DFT results

Compound & System & Theory & Remark & Result \\
\hline
GaN with SiO$_2$ films on its polar faces & Ga atom (bonded to 3 N at 1.85 to 1.87 Å; 0.0 Å from the defect's centre; 1.1 Å into the GaN from the interface at the Ga face (0001) of GaN) at a Ga dangling bond (backed by three N) (charge +1; 1.1 Å into the GaN from the interface at the Ga face (0001) of GaN) in a stack & PBEsol ΔSCF on HSE06 geometries & atoms' shifts narrowly missed their lab check; one small model of the interface & Ga 2p XPS chemical shift relative to the average binding energy inside defect-free GaN 1.20 eV; initial-state contribution to the Ga 2p core-level shift relative to the mean line position inside defect-free GaN 1.19 eV; screening part of ΔBE(Ga 2p) vs. avg. BE inside defect-free GaN 0.01 eV \\
commensurately strained Al$_{0.25}$Ga$_{0.75}$N on (0001) GaN & Ga atom (bonded to 1 H at 1.67 Å and 3 N at 1.92 to 1.93 Å; bonded to the added H; 0.9 Å into the GaN from the interface at the Ga face (0001) of GaN) at an N vacancy with added H (charge 0; 0.9 Å into the GaN from the interface at the Ga face (0001) of GaN) in a stack & PBEsol ΔSCF on HSE06 geometries & atoms' shifts narrowly missed their lab check; one small model of the interface; the alloy is an ordered stand-in & defect-induced shift in the Ga 2p binding energy of the same atom 0.25 eV; Ga 2p chemical shift due to initial-state effects, relative to the same atom in the defect-free system 0.49 eV; final-state relaxation contribution to the Ga 2p BE shift vs. the same atom with no defect -0.24 eV \\